r2SCAN predicts that the (010) surface of Nb8Fe (space group Fmmm) (14.5 Å film) has a N(E) within ~0.2 eV of EF of 0.931 states/eV per atom.